Crystal; Symmetry; Method; Result
La2O2Te; P6_3/mmc; r2SCAN; "n-type DOS effective mass 0.79 m0; effective density of states for electrons at T = 300 K 1.8e+19 cm^-3; energy separation to the next conduction band 0.22 eV; hole effective mass 0.88 m0; density-of-states mass md* for holes 1.6 m0; Nv at 300 K 5.3e+19 cm^-3"
Hg3GeS2F6; C2/m; r2SCAN; "n-type DOS effective mass 0.62 m0; effective density of states for electrons at T = 300 K 1.2e+19 cm^-3; energy separation to the next conduction band 1.88 eV; hole effective mass 2.8 m0; density-of-states mass md* for holes 4.7 m0; Nv at 300 K 2.5e+20 cm^-3"
InGa2Sb3; Cc; r2SCAN+rVV10; "n-type DOS effective mass 0.023 m0; effective density of states for electrons at T = 300 K 8.6e+16 cm^-3; energy separation to the next conduction band 0.30 eV; hole effective mass 0.31 m0; density-of-states mass md* for holes 0.79 m0; Nv at 300 K 1.8e+19 cm^-3"
NbAtCl3; Immm; r2SCAN+rVV10; "n-type DOS effective mass 4.3 m0; effective density of states for electrons at T = 300 K 2.2e+20 cm^-3; energy separation to the next conduction band 0.15 eV; hole effective mass 7.5 m0; density-of-states mass md* for holes 13 m0; Nv at 300 K 1.2e+21 cm^-3"
Fe2TiO5; Cmcm; r2SCAN+U; "n-type DOS effective mass 14 m0; effective density of states for electrons at T = 300 K 1.3e+21 cm^-3; energy offset of the next same-spin conduction band 0.00 eV; hole effective mass 2.8 m0; density-of-states mass md* for holes 4.3 m0; Nv at 300 K 2.2e+20 cm^-3"
CsCe2CuSeS3; Cmcm; r2SCAN+rVV10; "n-type DOS effective mass 0.99 m0; effective density of states for electrons at T = 300 K 2.5e+19 cm^-3; energy offset of the next same-spin conduction band 0.00 eV; density-of-states mass md* for holes 30 m0; Nv at 300 K 4.1e+21 cm^-3; energy separation to the next valence band of the same spin 0.00 eV"
BiBS3O12; C2/c; r2SCAN; "n-type DOS effective mass 7.1 m0; effective density of states for electrons at T = 300 K 4.7e+20 cm^-3; energy separation to the next conduction band 0.00 eV; hole effective mass 27 m0; density-of-states mass md* for holes 14 m0; Nv at 300 K 1.4e+21 cm^-3"
K4Tb3ErS8; R-3m; r2SCAN+rVV10; "n-type DOS effective mass 1.1 m0; effective density of states for electrons at T = 300 K 2.9e+19 cm^-3; energy separation to the next conduction band 0.01 eV; hole effective mass 0.84 m0; density-of-states mass md* for holes 1.7 m0; Nv at 300 K 5.4e+19 cm^-3"
C32H28N6NiO4; P-1; r2SCAN+rVV10; "n-type DOS effective mass 14 m0; effective density of states for electrons at T = 300 K 1.3e+21 cm^-3; energy offset of the next same-spin conduction band 0.11 eV; energy distance to the bottom of the conduction band of opposite spin 0.10 eV; density-of-states mass md* for holes 9.3 m0; Nv at 300 K 7.1e+20 cm^-3"
Tl3I2Cl; C2/c; r2SCAN+rVV10; "n-type DOS effective mass 0.83 m0; effective density of states for electrons at T = 300 K 1.9e+19 cm^-3; energy separation to the next conduction band 0.00 eV; hole effective mass 0.53 m0; density-of-states mass md* for holes 1.1 m0; Nv at 300 K 2.7e+19 cm^-3"
Na3PtGa3O8 (sodium platinum gallium oxide); R-3m; r2SCAN; "n-type DOS effective mass 2.0 m0; effective density of states for electrons at T = 300 K 7.3e+19 cm^-3; energy separation to the next conduction band 0.84 eV; hole effective mass 6.7 m0; density-of-states mass md* for holes 15 m0; Nv at 300 K 1.4e+21 cm^-3"
CoBO3; R-3c; r2SCAN+U; "n-type DOS effective mass 4.4 m0; effective density of states for electrons at T = 300 K 2.3e+20 cm^-3; energy separation to the next conduction band 0.53 eV; hole effective mass 1.9 m0; density-of-states mass md* for holes 6.5 m0; Nv at 300 K 4.2e+20 cm^-3"
BaYON; Pca2_1; r2SCAN; "n-type DOS effective mass 0.42 m0; effective density of states for electrons at T = 300 K 6.9e+18 cm^-3; energy separation to the next conduction band 0.20 eV; hole effective mass 1.8 m0; density-of-states mass md* for holes 4.3 m0; Nv at 300 K 2.2e+20 cm^-3"
NiSe3O9; Cc; r2SCAN+U; "n-type DOS effective mass 4.1 m0; effective density of states for electrons at T = 300 K 2.1e+20 cm^-3; energy offset of the next same-spin conduction band 0.11 eV; hole effective mass 8.5 m0; density-of-states mass md* for holes 9.4 m0; Nv at 300 K 7.3e+20 cm^-3"
NaCuPaS3 (sodium copper protactinium sulfide); Cmcm; r2SCAN; "n-type DOS effective mass 7.9 m0; effective density of states for electrons at T = 300 K 5.5e+20 cm^-3; energy offset of the next same-spin conduction band 0.00 eV; hole effective mass 43 m0; density-of-states mass md* for holes 23 m0; Nv at 300 K 2.8e+21 cm^-3"
Cs2DyTmSe4 (cesium dysprosium thulium selenide); P2/m; r2SCAN+rVV10; "n-type DOS effective mass 1.1 m0; effective density of states for electrons at T = 300 K 2.9e+19 cm^-3; energy separation to the next conduction band 0.00 eV; hole effective mass 0.71 m0; density-of-states mass md* for holes 1.5 m0; Nv at 300 K 4.5e+19 cm^-3"